Computed values

We ran DFT-r2SCAN on hexagonal LaAgSb [P6_3/mmc] and found that its resistivity times mean free path, ρλ (along c) is 14.06 10⁻¹⁶ Ω m².

We ran DFT-PBEsol on tetragonal Mg2WAu3 [P4/mmm] and found that its resistivity times mean free path, ρλ (along c) is 17.31 10⁻¹⁶ Ω m².

We ran DFT-PBEsol on tetragonal SrZn2 [P4/nmm] (remark: doubtful: two programs disagree under PBEsol) and found that its resistivity times mean free path, ρλ (along c) is 50.61 10⁻¹⁶ Ω m².

When hexagonal Mg2Al [P6_3/mmc] is calculated with DFT-r2SCAN, the resistivity times mean free path, ρλ (along c) is 8.069 10⁻¹⁶ Ω m².

When tetragonal Hf2Zr3In [P4/mmm] is calculated with DFT-r2SCAN, the resistivity times mean free path, ρλ (along c) is 20.20 10⁻¹⁶ Ω m².

We ran DFT-r2SCAN on tetragonal MgCu [P4/mmm] and found that its resistivity times mean free path, ρλ (along c) is 8.329 10⁻¹⁶ Ω m².

When tetragonal ZrRuIrSi2 [I-4m2] (fixed ZrRuCoSi2 cell) is calculated with DFT-PBEsol, the resistivity times mean free path, ρλ (along c) is 7.877 10⁻¹⁶ Ω m².

When trigonal SrLa2Se3 [P-3m1] is calculated with DFT-PBEsol, the resistivity times mean free path, ρλ (along c) is 65.37 10⁻¹⁶ Ω m², the Poisson's ratio (Hill average) is 0.275, the longitudinal speed of sound in a polycrystal is 4.268 km/s, the transverse speed of sound in a polycrystal is 2.378 km/s and the elastic Debye temperature is 259.6 K.

We ran DFT-PBEsol on tetragonal Ru3AgCu2 [P4/mmm] and found that its resistivity times mean free path, ρλ (along c) is 13.12 10⁻¹⁶ Ω m², its Poisson's ratio (Hill average) is 0.376, its longitudinal speed of sound in a polycrystal is 5.245 km/s, its transverse speed of sound in a polycrystal is 2.335 km/s and its elastic Debye temperature is 330.6 K.

We ran DFT-r2SCAN on tetragonal AgAl [I4_1/amd] and found that its resistivity times mean free path, ρλ (along c) is 9.277 10⁻¹⁶ Ω m².

When Hf3Ru2Ni [P4/mmm] (on the lattice of Hf3Ru2Ir) is calculated with DFT-PBEsol, the resistivity times mean free path, ρλ (along c) is 8.917 10⁻¹⁶ Ω m².

We ran DFT-PBEsol on rhombohedral Ru2Pt [R32] and found that its resistivity times mean free path, ρλ (along c) is 5.407 10⁻¹⁶ Ω m².

When tetragonal Cu2Al3 [I4/mmm] is calculated with DFT-PBEsol, the resistivity times mean free path, ρλ (along c) is 7.705 10⁻¹⁶ Ω m².

When trigonal Ag3CuAl2 [P3m1] is calculated with DFT-PBEsol, the resistivity times mean free path, ρλ (along c) is 11.17 10⁻¹⁶ Ω m².

When tetragonal Ti4ZrRh [P4/mmm] (fixed Hf4ZrRh cell) is calculated with DFT-r2SCAN (remark: doubtful), the resistivity times mean free path, ρλ (along c) is 54.14 10⁻¹⁶ Ω m².

We ran DFT-r2SCAN on trigonal Pd3InCu2 [P-3m1] and found that its resistivity times mean free path, ρλ (along c) is 12.69 10⁻¹⁶ Ω m².

We ran DFT-PBEsol on trigonal Pt2Zn2Si [P-3m1] (fixed Pt2Zn2Ge cell) and found that its resistivity times mean free path, ρλ (along c) is 15.04 10⁻¹⁶ Ω m².

When tetragonal SrNi2Ge2 [I4/mmm] is calculated with DFT-r2SCAN, the resistivity times mean free path, ρλ (along c) is 14.40 10⁻¹⁶ Ω m².

We ran DFT-r2SCAN on tetragonal SrMgSn2Al [I-4m2] and found that its resistivity times mean free path, ρλ (along c) is 13.35 10⁻¹⁶ Ω m².

We ran DFT-r2SCAN on tetragonal W4Rh [I4/mmm] and found that its resistivity times mean free path, ρλ (along c) is 10.32 10⁻¹⁶ Ω m².

We ran DFT-r2SCAN on trigonal Lu2CuAl3 [P3m1] and found that its resistivity times mean free path, ρλ (along c) is 49.30 10⁻¹⁶ Ω m².

We ran DFT-PBEsol on trigonal In2Au2Pd [P-3m1] and found that its resistivity times mean free path, ρλ (along c) is 9.842 10⁻¹⁶ Ω m².

When tetragonal Hf4NiSi [I422] is calculated with DFT-r2SCAN, the resistivity times mean free path, ρλ (along c) is 13.44 10⁻¹⁶ Ω m².

We ran DFT-PBEsol on rhombohedral Zr2WV3 [R-3m] (fixed Zr2WMo3 cell) and found that its resistivity times mean free path, ρλ (along c) is 7.190 10⁻¹⁶ Ω m².

When trigonal Ge5C [P3m1] is calculated with DFT-PBEsol, the resistivity times mean free path, ρλ (along c) is 342.4 10⁻¹⁶ Ω m².

We ran DFT-PBEsol on trigonal In2AlNSb2 [P3m1] (under 2 GPa pressure) and found that its resistivity times mean free path, ρλ (along c) is 89.97 10⁻¹⁶ Ω m².

We ran DFT-r2SCAN on tetragonal CoAl4 [I4/mmm] and found that its resistivity times mean free path, ρλ (along c) is 11.52 10⁻¹⁶ Ω m².

When TiCuB [P-3m1] (on the lattice of TiAuB) is calculated with DFT-r2SCAN, the resistivity times mean free path, ρλ (along c) is 22.09 10⁻¹⁶ Ω m².

We ran DFT-r2SCAN on tetragonal RhPdZnAl [P4mm] and found that its resistivity times mean free path, ρλ (along c) is 20.50 10⁻¹⁶ Ω m².

We ran DFT-r2SCAN on rhombohedral La2Si2Te [R-3m] and found that its resistivity times mean free path, ρλ (along c) is 262.9 10⁻¹⁶ Ω m².

When VNb4 [R-3m] (on the lattice of VMo4) is calculated with DFT-r2SCAN, the resistivity times mean free path, ρλ (along c) is 4.316 10⁻¹⁶ Ω m².

We ran AM05 on tetragonal WAl [P4/nmm] and found that its resistivity times mean free path, ρλ (along c) is 25.70 10⁻¹⁶ Ω m².